First-principles data

r2SCAN gives Zn_Cu in triclinic Rb2CuTaSe4 [P-1] (1 in 4) a substitution energy E_sub of 0.96 eV.